compound	case	functional	remark	net Co gain per ALD cycle at a substrate temperature of 300 °C [atoms/nm²]	net Co gain per ALD cycle at a substrate temperature of 400 °C [atoms/nm²]
thermal ALD of Co on Co(0001) with an Co(iPr-amd)2 half-cycle followed by a N<sub>2</sub>O half-cycle	doses: 10 Pa for 2 s then 100 Pa for 10 s, with 5 s purges, iPr-amd: N,N'-diisopropylacetamidinate	a mean-field microkinetic model on optB88-vdW//rev-vdW-DF2 (worse than guessing on published processes)	this model missed its lab check; the precursor already loosens a ligand as it lands; the model has no sink for the precursor's carbon, so any that stays limits growth; saturation is unsure, as dense layers rebuild the surface; self-limited growth	1.4	1.6